First-principles data

BiBrMgS2, (100)-cut slab, roughly 13 angstroms thick, using the ordered phase's crystallographic axes, outermost bismuth atoms replaced by lanthanum
functional: WC
EA: 1.73 eV

AlMg2Pd5 in Pbam, no. 55, Cd_Mg center, site fraction 1/8
functional: PBEsol
substitution energy E_sub: 0.93 eV